Calculated properties

## Si0.5Ge0.5(001)-2×1 (clean), gain peak (mostly the antisymmetric deformation of CH3 bonded to Si) in the infrared difference spectrum (after less before, reacting groups only, field normal to the surface, 20 cm-1 line width) of the step SiH3CH3(g) → SiH2CH3* + H* (at the two atoms of one dimer (bare Si and bare Si)), lateral cell size 2.5 nm²
r²SCAN+rVV10 results
remark: the product may have lower forms
band position (harmonic approximation): 1441 1/cm

## bare Ru(0001), band of the antisymmetric C-H stretch of CH3 bonded to C (4 modes per cell) at the reacting site after the step ZnEt* → Zn* + Et* (earlier: ZnEt2 dissociates at its bond to Et), 1.0 nm² cell
rev-vdW-DF2 results
remark: such values missed their lab check in r2SCAN+rVV10; the product may have lower forms
harmonic freq. (intensity-weighted avg.): 2979 1/cm

## bare Mo(110), band of the antisymmetric stretch of H bonded to Mo and Si (mixed with the symmetric stretch of H bonded to Mo and Si; 2 modes per cell) at the reacting site after the step SiH3(NiPr2) → SiH3* + NiPr2*, 1.1 nm² cell
r²SCAN+rVV10 results
remark: such values missed their lab check in r2SCAN+rVV10; the product may have lower forms
harmonic freq. (intensity-weighted avg.): 1030 1/cm
harmonic wavenumber ν̃ of the deuterated analogue (D instead of H): 739 1/cm

## amorphous InGaZnO4 with 6.9 OH per nm², band of the antisymmetric Zn-O stretch of O bonded to Hf and two Zn (one mode per cell) at the reacting site after the step O-H* + O-HfCl3* → (O)2HfCl2* + HCl (earlier: HfCl4 binds at O-H and loses Cl as HCl), 1.2 nm² cell
r²SCAN+rVV10 results
remark: such values missed their lab check in r2SCAN+rVV10; one small patch, and a learned potential made the glass; the product may have lower forms; less sure, as it couples to atoms that were held
band position (harmonic approximation): 433 1/cm
harmonic wavenumber ν̃ of the deuterated analogue (D instead of H): 434 1/cm

## low-cristobalite SiO2(101) (single-silanol coverage: 4.9 nm⁻²), band of the antisymmetric N-C stretch of CH3 bonded to N (mixed with the rock of CH3 bonded to N; the higher in wavenumber of 2 such; one mode per cell) at the reacting site after the step O-SiMe3* + ZrCp(NMe2)3 → O-Zr(C5H5)(NMe2)2* + SiMe3(NMe2) (earlier: SiMe3(NMe2) binds at O-H and loses NMe2 as HNMe2), lateral cell size 1.6 nm²
r²SCAN+rVV10 results
remark: such values missed their lab check in r2SCAN+rVV10; the product may have lower forms
band position (harmonic approximation): 1181 1/cm

## β-Si3N4(0001) with NH2 and NH coverages of 6.0 and 6.0 nm⁻², band of the Si-N stretch of NH2 bonded to Hf and Si (3 modes per cell) at the reacting site after the step N-H* + HfI4 → N-HfI3* + HI, lateral cell size 1.5 nm²
rev-vdW-DF2 results
remark: such values missed their lab check in r2SCAN+rVV10; the product may have lower forms
harmonic freq. (intensity-weighted avg.): 788 1/cm

## bixbyite yttrium oxide, H–Ge defect pair (H(i)–Ge(Y)), charge +2, C1 symmetry, further mode above the host's phonon bands: the 2nd highest of 3, largest on an O with 1 Ge, 3 Y and 4 O as neighbours
r2SCAN results
harmonic wavenumber ν̃: 653 1/cm

## amorphous HfO2 with 6.7 OH per nm², band of the bend of OH bonded to two Hf (the 3rd highest in wavenumber of 7 such; one mode per cell) at the reacting site after the step O-HfCl3* + H2O → O-HfCl2(OH)* + HCl (earlier: HfCl4 binds at O-H and loses Cl as HCl), 1.2 nm² cell
PBEsol results
remark: such values missed their lab check in r2SCAN+rVV10; one small patch, and a learned potential made the glass; the product may have lower forms
band position (harmonic approximation): 934 1/cm

## bare InAs(110) surface, band of the In-N stretch of N bonded to two C and In (mixed with the skeletal bend at N bonded to two C and In; one mode per cell) at the reacting site after the step SiMe3(NMe2) → SiMe3* + NMe2*, lateral cell size 1.6 nm²
rev-vdW-DF2 results
remark: the product may have lower forms
band position (harmonic approximation): 480 1/cm

## bare Rh(111), band of the C-H stretch of CH3 bonded to two Rh (the higher in wavenumber of 2 such; one mode per cell) at the reacting site after the step OMe* → O* + CH3* (earlier: OMe is adsorbed alone), 1.0 nm² cell
rev-vdW-DF2 results
remark: such values missed their lab check in r2SCAN+rVV10; the product may have lower forms
band position (harmonic approximation): 2929 1/cm

## AlN(10-10), with one NH2 on each top Al and one H on each top N, band of the Al-N stretch of NH2 bonded to Al and Mo (mixed with the wag of NH2 bonded to Al; 2 modes per cell) at the reacting site after the step N-H* + MoO2Cl2 → N-MoO2Cl* + HCl, 0.9 nm² cell
rev-vdW-DF2 results
remark: the product may have lower forms; less sure, as it couples to atoms that were held
harmonic freq. (intensity-weighted avg.): 625 1/cm

## (-111) facet of monoclinic ZrO2 hydroxylated to 4.5 bridging OH sites per nm², band of the bend of OH bonded to Hf and two Zr (the higher in wavenumber of 2 such; one mode per cell) at the reacting site before the step O-H* + O-HfCl3* → (O)2HfCl2* + HCl (earlier: HfCl4 binds at O-H and loses Cl as HCl), lateral cell size 1.3 nm²
r²SCAN+rVV10 results
remark: such values missed their lab check in r2SCAN+rVV10
band position (harmonic approximation): 884 1/cm
harmonic wavenumber ν̃ of the deuterated analogue (D instead of H): 652 1/cm

## HfSiO4 [I41/amd], Al on Si's site next to a vacancy of O, charge +1, Cs symmetry, local vibrational mode: the highest of 2, in a phonon gap
r2SCAN results
remark: its lab check passed, but had no case like this
harmonic wavenumber ν̃: 851 1/cm

## pristine β-Ga2O3(010), band of the antisymmetric N-C stretch of CH3 bonded to N (mixed with the skeletal bend at Ga bonded to N and three O; one mode per cell) at the reacting site after the step SiMe3(NMe2) → SiMe3* + NMe2*, lateral cell size 1.4 nm²
PBEsol results
remark: such values missed their lab check in r2SCAN+rVV10; the product may have lower forms
band position (harmonic approximation): 1024 1/cm

## bare Si(001) slab with the (2×1) reconstruction, band of the symmetric Ge-H stretch of GeH2 bonded to two Ge (one mode per cell) at the reacting site after the step Ge2H6(g) → Ge2H5* + H* (at the two atoms of one dimer (bare Si and bare Ge)), lateral cell size 2.4 nm²
rev-vdW-DF2 results
remark: the product may have lower forms
band position (harmonic approximation): 2012 1/cm

## zinc-blende GaAs [F-43m], N on As's site next to a vacancy of Ga, charge -3, C3v symmetry, local vibrational mode: the highest of 2, 2-fold degenerate
PBEsol at r²SCAN's lattice results
vibrational wavenumber in the harmonic approximation using a cell with 64 sites and a single k point: 594 1/cm

## sapphire (alumina), vacancy–C defect pair (V(Al)–C(Al)), charge +2, C1 but nearly C3 symmetry, local vibrational mode: the 2nd highest of 3
RPBE at r²SCAN's lattice results
remark: its lab check passed, but had no case like this; the ground state's spin is unsure
harmonic wavenumber ν̃: 1450 1/cm

## wurtzite GaN [P63mc], O on N's site next to interstitial F, charge 0, Cs symmetry, local vibrational mode: the 5th highest of 5, shared by the defect's O and F, in a phonon gap
r2SCAN results
remark: its lab check passed, but had no case like this
harmonic wavenumber ν̃: 382 1/cm
¹⁸O-labelled mode wavenumber in the harmonic approximation (label replacing the ¹⁶O of the defect): 375 1/cm

## 4H-silicon carbide [P6_3mc, #186], Be incorporated on the Si sublattice, 4H polytype, charge 0, C1 symmetry, local vibrational mode: the 2nd highest of 2, mostly of atoms other than the defect's Be, in a phonon gap
r2SCAN results
remark: its lab check passed, but had no case like this; the ground state's spin is unsure
harmonic wavenumber ν̃: 644 1/cm

## 2H-MoS2 [P63/mmc], N on S's site next to a vacancy of S, 2H polytype, at the measured lattice, charge 0, Cs but nearly C3v symmetry, local vibrational mode: the 2nd highest of 3
RPBE results
harmonic wavenumber ν̃: 670 1/cm

## tetragonal ZrSiO4 (zirconium silicate) [I4_1/amd, #141], H–vacancy defect pair (H(i)–V(O)), charge +1, Cs symmetry, local vibrational mode: the highest of 2, mainly a stretch of Si-H
r2SCAN results
remark: the H fills the vacancy; rough, as the stretch pulls hard on its neighbours
harmonic wavenumber ν̃: 2035 1/cm
ω_harm (defect H → D): 1456 1/cm